{"compound": "dissociation of adsorbed SiH into adsorbed H and Si on Mo(110) with 10.7 preadsorbed O atoms per nm²", "system": "1.12 nm² cell", "method": "optB88-vdW//rev-vdW-DF2", "remark": "not checked against measurements; the layer rearranges into a lower form than its reference; the layer has a lower arrangement that the search missed", "ΔE of reaction with adsorbates at infinite separation [eV]": 0.14}
{"compound": "interstitial oxygen in low-density amorphous InGaZnO4 (5.24 g/cm³)", "system": "at a site where it rests at charge 0 as a peroxide ion, with O bonded to Ga at 1.91 Å, Ga at 1.95 Å, and O bonded to In at 2.17 Å", "method": "HSE06 (relaxed in HSE06)", "remark": "a learned potential made the glass; not checked against measurements, and a related check on crystals missed; one site in one model; a lower form of another sort isn't counted", "transition level ε(0/-) measured down from the CBM [eV]": 0.67, "transition level ε(-/2-) measured down from the CBM [eV]": 1.34, "transition level ε(0/-) measured from the VBM [eV]": 1.98, "transition level ε(-/2-) measured from the VBM [eV]": 1.31}
{"compound": "cyclo[CH2CH2CH2CH2CH2CH2CH2CH](ads) on Ru(0001)", "method": "rev-vdW-DF2", "q_ads (Bader) [e]": -0.23, "work function change upon adsorption at one adsorbate per 1.02 nm² [eV]": -1.13, "highest-frequency harmonic mode of the adsorbate [1/cm]": 2975}
{"compound": "RhSi", "space_group": "Pnma", "system": "B_i migration, in the fastest direction, along [100], under 1 bar each of B2H6 and H2, as if the solution stayed dilute and no compound formed", "method": "PBEsol + harmonic transition-state theory on rescaled r²SCAN geometries and vibrations", "remark": "not checked against measurements", "base-10 logarithm of the permeability in atoms per meter per second at 100 °C": -3.5, "base-10 logarithm of the permeability in atoms per meter per second at 400 °C": 10.4}
{"compound": "the aqueous conversion of [SnCl(OH)4(H2O)]⁻ (octahedral, singlet) to [SnCl(OH)4]⁻ (trigonal bipyramidal, singlet)", "system": "balanced by liquid water", "method": "ωB97M-V/SMD//B3LYP-D4 with 12 explicit outer waters and a learned potential's vibrations", "remark": "not checked against measurements; unsure by about 10 kJ/mol", "standard Gibbs free energy change at 25 °C [kJ mol⁻¹]": 38.0}
{"compound": "RuO4 adsorbed on the hydroxylated (-111) surface of monoclinic HfO2 carrying 2.3 terminal OH, 2.3 bridging OH and 2.3 H2O per nm²", "system": "coverage 0.76 per nm², intact", "method": "HSE06-D3//r²SCAN+rVV10", "remark": "not checked against measurements; a bond of the surface opens", "E_ads (negative for stable adsorption) [eV]": -0.66}
{"compound": "alpha-quartz SiO2", "system": "oxygen–oxygen defect pair (O_i–O_i), charge -1, spin 1/2, about C1 symmetry, nucleus: Si with 4 O at 1.59 to 1.63 Å, 3.21 Å from the atom with the most spin", "method": "DD-PBE0 on HSE06 geometries", "spin-up minus spin-down electron count in the atom's Voronoi cell [electrons]": 0.000}
{"compound": "zinc-blende GaAs", "space_group": "F-43m", "system": "zinc interstitial, charge +2, no free-carrier scattering, 1e20 defects/cm³", "method": "PBEsol (partly with r²SCAN force constants) + T-matrix and Boltzmann transport", "remark": "the same calculation in r2SCAN missed its lab check on dopants that give free carriers; the defect's scattering is probably a little low", "mean phonon-defect scattering rate at 0.5 THz (force-constant perturbation only) [ns⁻¹]": 0.015, "mean phonon-defect scattering rate at 1 THz (force-constant perturbation only) [ns⁻¹]": 0.40, "mean phonon-defect scattering rate at 1.5 THz (force-constant perturbation only) [ns⁻¹]": 18, "mean phonon-defect scattering rate at 2 THz (force-constant perturbation only) [ns⁻¹]": 56, "mean phonon-defect scattering rate at 3 THz (force-constant perturbation only) [ns⁻¹]": 42, "mean phonon-defect scattering rate at 4 THz (force-constant perturbation only) [ns⁻¹]": 130}
{"compound": "amorphous In-Zn-O with In:Zn = 1:5", "system": "O atom (neighbours Zn at 1.98 Å (which has 4 O), Zn at 2.02 Å (4 O), In at 2.18 Å (6 O), In at 2.23 Å (6 O); 3.78 Å from the defect) at an O vacancy holding one H (charge +1; as H on metal; the missing O was bonded to 4 Zn; nearest metals Zn at 1.9 Å, Zn at 2.0 Å, Zn at 2.0 Å, Zn at 2.8 Å and Zn at 3.1 Å)", "method": "LAK ΔSCF on r²SCAN geometries", "remark": "not checked against measurements; a learned potential made the glass; without the cell's charged background, about 0.2 eV higher per unit of positive charge", "ΔE_B(O 1s) with respect to the pristine-film O average [eV]": -0.08}
{"compound": "Ta2N", "space_group": "P-31m", "system": "O_i migration, in the slowest direction, along [001]", "method": "r²SCAN + harmonic transition-state theory", "remark": "not checked against measurements", "log10 of the diffusion coefficient in m²/s at 100 °C": -33.5, "log10 of the diffusion coefficient in m²/s at 400 °C": -21.3, "log10 of the diffusion coefficient in m²/s at 800 °C": -15.7, "activation energy for diffusion from the Arrhenius slope at 400 °C [eV]": 2.01, "log₁₀ of the diffusivity prefactor in m²/s at 400 °C": -6.3}
{"compound": "diamond cubic Si", "space_group": "Fd-3m", "system": "Al on Si's site next to interstitial C, charge 0, C2v symmetry, local vibrational mode: the 3rd highest of 3", "method": "RPBE at r²SCAN's lattice", "harmonic vibrational frequency (64-site supercell, single k-point) [1/cm]": 526}
{"compound": "reaction TaCl2(NH2)(g) + e⁻ → TaCl2⁺(g) + NH2⁻(g) + e⁻", "method": "CCSD(T)//ωB97X-D3(BJ)", "remark": "not checked against measurements; a ground state's spin is unsure", "minimum energy thermochemically required for the reaction at 0 K [eV]": 11.49}
{"compound": "a-Si3N4 slab terminated by NH2 (4.3 nm⁻²) and NH (4.3 nm⁻²)", "system": "reaction NH2* + pyrrole → NC4H4* + NH3, 1.16 nm² cell, gas at 10 Pa", "method": "transition-state theory on rev-vdW-DF2//r²SCAN+rVV10", "remark": "this method missed its lab check on sticking probabilities; its edge-sharing tetrahedra may be unusually reactive; one patch of a glass that a learned potential made; the slab has a lower form; with estimated vibrations", "common logarithm of the net per-site reaction rate in s⁻¹ at 150 °C, competition from other reactions ignored": -11.7, "common logarithm of the net per-site reaction rate in s⁻¹ at 250 °C, competition from other reactions ignored": -9.6, "common logarithm of the net per-site reaction rate in s⁻¹ at 350 °C, competition from other reactions ignored": -8.1, "common logarithm of the net per-site reaction rate in s⁻¹ at 450 °C, competition from other reactions ignored": -7.0}
{"compound": "HfZrO4", "space_group": "Pc", "system": "fluorine–tungsten defect pair (F_O–W_Hf), an ordered alloy, in its lowest form at each charge", "method": "HSE06", "remark": "not checked against measurements", "relaxation volume (charge state -1, electron reservoir at the VBM) [Å^3]": 5.2, "relaxation volume (charge state -1, electron reservoir at the CBM) [Å^3]": 3.4}
{"compound": "MeSO3H adsorbed on TiN(111), with a full layer of O in the places of the next N", "system": "coverage 1.08 per nm², intact", "method": "r²SCAN+rVV10", "remark": "an idealized termination; at best metastable, as a reacted form is lower in r2SCAN+rVV10; a bond of the surface opens", "E_def(surface) [eV]": 1.51, "ΔE_def of the adsorbate [eV]": 0.39, "ΔE_int of the deformed adsorbate and slab [eV]": -2.83, "nonlocal dispersion component of E_ads [eV]": -0.21}
{"compound": "gaseous RhO(OH)⁻", "system": "quartet, anion of: hydroxooxorhodium", "method": "B2GP-PLYP-D3(BJ)//ωB97X-D3(BJ)", "remark": "the doublet is spin-contaminated, so the true gap may differ much", "doublet-state electronic energy with respect to the quartet state [eV]": 0.29}
{"compound": "MFM capacitor at V = 0 (film: Pca21 Hf0.5Zr0.5O2 (111), both electrodes: Ru (0001))", "system": "6 cation planes thick, ordered alloy, hcp Ru strained to fit the film, abrupt single-domain model, polarization counted from cubic fluorite, with 1/4 O added for each outermost cation at its top interface, polarized away from the top interface, at the interface that the polarization points toward", "method": "r²SCAN+rVV10", "remark": "not checked against measurements", "height of the first electrode layer above the film's outermost cations [Å]": 2.80, "buckling Δz of the first electrode plane [Å]": 0.17, "electrode Bader charge (half nearest the interface) [e/nm²]": -0.74, "average Bader charge of the film's outermost O atoms [e]": -1.27, "maximum O–cation rumpling at the film's termination (positive for O outward) [Å]": 0.79}
{"compound": "polar orthorhombic (Pca21) HfO2 with Al on 12.5% of the cation sites and compensating vacancies on 3.12% of the O sites, with the dopants filling adjacent cation planes in turn, normal to the polar phase's c axis", "system": "stress-free, Hf28Al4O62 cell", "method": "PBEsol", "average clamped static dielectric constant": 22.9, "long-axis (a) static dielectric constant, strain-clamped": 19.7, "static relative permittivity ε_r along the b axis at constant strain": 25.1, "static k value along the polar c axis at fixed strain": 23.9}
{"compound": "Rh3P2", "space_group": "P-4m2", "system": "r2SCAN structure", "method": "LAK + Boltzmann transport with a constant mean free path", "remark": "the same calculation in r2SCAN missed its lab check; the lattice has imaginary phonons at 295 K in one or more functionals", "apparent carrier conc. n_Hall at 295 K (from magnitude of avg. R_H) [×10²² cm⁻³]": 8.05, "ratio of Hall mobility to mean free path (in nm) at 295 K [cm2/V·s]": 0.499}
{"compound": "In-Ga-Zn oxide (amorphous, 2:1:2 metal atomic ratio)", "system": "O atom (bonded to 2 In and 2 Zn; 3.09 Å from the defect) at an O vacancy holding two H (charge +2; as one H on metal and a hydroxyl; the missing O was bonded to 2 In and 2 Zn; nearest metals In at 2.2 Å, In at 2.6 Å, Zn at 2.7 Å, Zn at 3.0 Å and In at 3.8 Å)", "method": "HSE06 on r²SCAN geometries", "remark": "such values missed their lab check; a learned potential made the glass; the structure isn't a minimum in HSE06", "¹⁷O C_Q [MHz]": 2.40}
{"compound": "theta-Al2O3", "system": "vacancy–vacancy defect pair (V_Al–V_O), charge +2, spin 3/2, on the Al site with 4 O at a mean 1.77 Å and the O site with 3 Al at a mean 1.83 Å, about Cs symmetry, nucleus: O with 3 Al at 1.75 to 1.85 Å, 2.65 Å from the atom with the most spin, mean of 2 alike", "method": "r²SCAN on HSE06 geometries", "remark": "the ground state is unsure", "oxygen-17 quadrupole coupling constant (QCC) [MHz]": 3.38, "spin-up minus spin-down electron count in the atom's Voronoi cell [electrons]": 0.038}
{"compound": "amorphous TiO2 with 4.1 OH/nm²", "system": "reaction O-[C4H12NSi]* + Hf(NMe2)4 → O-Hf(NMe2)3* + [C4H12NSi]NMe2* (Hf(NMe2)4 = tetrakis(dimethylamido)hafnium) at a full inhibitor layer of bis(dimethylamino)dimethylsilane (bound by SiMe2(NMe2)2 + H* → SiC4H12N* + C2H7N; 2.0 per nm²), 1.46 nm² cell", "method": "rev-vdW-DF2//r²SCAN+rVV10", "remark": "not checked against measurements; one patch of a glass that a learned potential made", "reaction energy from the separated reactants to the adsorbed products [eV]": -0.47}
{"compound": "gas-phase dissociative ionization e⁻ + RhCp(CO)(OH2) → RhCp(CO)⁺ + H2O + 2 e⁻", "method": "r²SCAN-D4//ωB97X-D3(BJ)", "remark": "not checked against measurements", "minimum energy thermochemically required for the reaction at 0 K [eV]": 7.64}
{"compound": "In-Ga-Zn oxide (amorphous, 3:1:2 metal atomic ratio)", "system": "In atom (bonded to 6 O at 2.06 to 2.42 Å), defect-free, quenched sample 1", "method": "HSE06 on r²SCAN geometries", "remark": "such values missed their lab check, which had only other elements; a learned potential made the glass", "nuclear quadrupole interaction constant C_Q(¹¹⁵In) [MHz]": -240}
{"compound": "gaseous GaH3(SMe2)⁺", "system": "doublet, in loosely held pieces, cation of: (dimethyl sulfide)trihydridogallium", "method": "ωB97X-D3(BJ)", "remark": "DFT may falsely share the charge between the ion's pieces", "ZPVE [eV]": 2.605}
{"compound": "cyclo[CH(CH2CH3)CH2CH2CH2CH2]* → cyclo[C(CH2CH3)CH2CH2CH2CH2]* + H* on Al/Ni-terminated NiAl(110)", "method": "harmonic transition-state theory on r²SCAN+rVV10//rev-vdW-DF2", "remark": "the same calculation in rev-vdW-DF2 missed its lab check on barriers; the barrier may be too low, as DFT didn't follow the whole path", "log10 k_fwd (s⁻¹) at 200 °C": -0.7, "log10 k_fwd (s⁻¹) at 300 °C": 1.5, "log10 k_fwd (s⁻¹) at 400 °C": 3.1, "log10 k_b (s⁻¹ per site, unit coverages) at 300 °C": 8.6, "log10 of the reaction probability per incident gas molecule at 300 °C": -10.2}
{"compound": "YAG (Y3Al5O12)", "space_group": "Ia-3d", "system": "boron atom occupying an oxygen lattice site, with the pure elements as reservoirs", "method": "rev-vdW-DF2 with HSE06 band edges", "remark": "an unsure finite-size correction; not checked against measurements", "midgap formation energy [eV]": 7.31, "ground-state defect charge for E_F − E_V = E_g/2 [e]": 3}
{"compound": "reaction iPr-amd* → CH3CH(CH3)NC(CH2)NCH(CH3)CH3* + H* on Si-terminated CoSi2(111)", "system": "iPr-amd: N,N'-diisopropylacetamidinate", "method": "harmonic transition-state theory on r²SCAN+rVV10//rev-vdW-DF2", "remark": "the same calculation in rev-vdW-DF2 missed its lab check on barriers", "log10 k_fwd (s⁻¹) at 200 °C": 7.1, "log10 k_fwd (s⁻¹) at 300 °C": 8.1, "log10 k_fwd (s⁻¹) at 400 °C": 8.8, "log10 k_b (s⁻¹ per site, unit coverages) at 300 °C": 8.5}
{"compound": "4H-SiC", "space_group": "P63mc", "system": "Mo on C's site, 4H polytype, hexagonal (h) C site, neutral, Mo relaxed off the site, like an interstitial beside a vacancy, 1e20 defects/cm³", "method": "PBEsol (partly with r²SCAN force constants) + T-matrix and Boltzmann transport", "remark": "the same calculation in r2SCAN missed its lab check; from a small supercell, whose images affect the defect strongly", "mean phonon-defect scattering rate at 2 THz (force-constant perturbation only) [ns⁻¹]": 0.38, "mean phonon-defect scattering rate at 3 THz (force-constant perturbation only) [ns⁻¹]": 2.0, "mean phonon-defect scattering rate at 4 THz (force-constant perturbation only) [ns⁻¹]": 7.4, "mean phonon-defect scattering rate at 6 THz (force-constant perturbation only) [ns⁻¹]": 82, "mean phonon-defect scattering rate at 8 THz (force-constant perturbation only) [ns⁻¹]": 190, "mean phonon-defect scattering rate at 12 THz (force-constant perturbation only) [ns⁻¹]": 160}
{"compound": "Pd2Al3", "space_group": "P-3m1", "system": "palladium antisite on the aluminum site, site of multiplicity 1 and symmetry -3m.", "method": "RPBE + dilute-defect thermodynamics with r²SCAN vibrations", "remark": "not checked against measurements", "log10 of the equilibrium defect concentration per lattice site at 400 °C in the stoichiometric crystal": -18.1, "lg c_d at thermal equilibrium, 400 °C, +0.2 at.% Al off stoichiometry, c_d per lattice site": -19.0, "lg c_d at thermal equilibrium, 400 °C, +0.2 at.% Pd off stoichiometry, c_d per lattice site": -16.8}
{"compound": "substitutional C on the Ni site 0.7 Å below the Ni-terminated δ-Ni2Si(100) surface", "system": "axes b < a < c, C relaxes off the site", "method": "r²SCAN+rVV10 on rescaled rev-vdW-DF2 geometries", "remark": "the same calculation in rev-vdW-DF2 missed its lab check on pure metals; the clean slab may be magnetic", "substitution energy E_sub with μ_C = E(CH4) − 2 E(H2) in the gas phase and μ_Ni from FM bulk Ni [eV]": 3.87}
{"compound": "Si2N2O", "space_group": "Cmc21", "system": "P on Si's site next to interstitial H, charge +1, spin 1/2, about C1 symmetry, nucleus: O with 2 Si at 1.62 Å, 2.44 Å from the atom with the most spin", "method": "PBEsol on HSE06 geometries", "remark": "this charge is never the stable one", "a_iso(¹⁷O) [MHz]": -15.7, "¹⁷O dipolar hyperfine coupling T (A∥ = a_iso + 2T) [MHz]": -3.82, "oxygen-17 quadrupole coupling constant (QCC) [MHz]": -5.00, "spin-up minus spin-down electron count in the atom's Voronoi cell [electrons]": 0.023}